crystal, symmetry, case, functional, remark, result
Ti3ZrC4, Cmmm, -, PBEsol, -, average DOS within approximately ±0.2 eV of the Fermi level 0.154 states/eV per atom
InYOTe2, No. 129, -, LAK, -, average DOS within approximately ±0.2 eV of the Fermi level 0.368 states/eV per atom
Ge2Si, No. 139, -, HSEsol, -, average DOS within approximately ±0.2 eV of the Fermi level 0.363 states/eV per atom; average Fermi velocity 13.80 10⁵ m/s
L12 Pt3Zr, No. 221, -, HSE06, -, average DOS within approximately ±0.2 eV of the Fermi level 0.097 states/eV per atom
WNiSb2, No. 194, -, HSE12s, -, average DOS within approximately ±0.2 eV of the Fermi level 0.260 states/eV per atom; G_Hill 72.28 GPa; Hill-averaged Young's modulus 186.6 GPa; elastic constant C11 208.5 GPa; elastic constant C12 97.87 GPa; elastic constant C13 126.7 GPa
Co6BSiGe, No. 174, no spin, r2SCAN, -, average DOS within approximately ±0.2 eV of the Fermi level 1.529 states/eV per atom; energy difference ΔE relative to the calculation started from ferromagnetic (FM) order 190.2 meV per Co atom
GaMg, No. 12, -0.8% uniaxial strain along [001], PBEsol, -, average DOS within approximately ±0.2 eV of the Fermi level 0.369 states/eV per atom; average Fermi velocity 10.84 10⁵ m/s; E_strain 0.354 meV per atom; stress along the uniaxial loading direction (positive for tension) -0.577 GPa
TaS, No. 194, -, r2SCAN+SOC, -, average DOS within approximately ±0.2 eV of the Fermi level 0.584 states/eV per atom
ZrPo, No. 194, -, LDA, -, average DOS within approximately ±0.2 eV of the Fermi level 0.380 states/eV per atom
Re7V2, No. 164, -, TM, -, average DOS within approximately ±0.2 eV of the Fermi level 0.800 states/eV per atom
AlCu2Sr2, No. 166, -1.2% biaxial strain in the (0001) plane, HSE06, -, average DOS within approximately ±0.2 eV of the Fermi level 0.505 states/eV per atom
CaPdP, P63/mmc, -1% biaxial strain in the (10-10) plane, LDA, -, average DOS within approximately ±0.2 eV of the Fermi level 0.629 states/eV per atom
PdIrSi, No. 129, -, r2SCAN-L, -, average DOS within approximately ±0.2 eV of the Fermi level 0.696 states/eV per atom
La2N, P63mc, -, r2SCAN, -, average DOS within approximately ±0.2 eV of the Fermi level 0.926 states/eV per atom
Ga2Ag2La, No. 139, -, PBEsol, -, average DOS within approximately ±0.2 eV of the Fermi level 0.558 states/eV per atom
CoMoTiMn, No. 99, -, TASK, doubtful, average DOS within approximately ±0.2 eV of the Fermi level 0.555 states/eV per atom; average Fermi velocity 4.033 10⁵ m/s; electron spin polarization in an energy window around E_F -25.03 %; maximum spin magnetic moment on a single atom 3.191 Bohr magnetons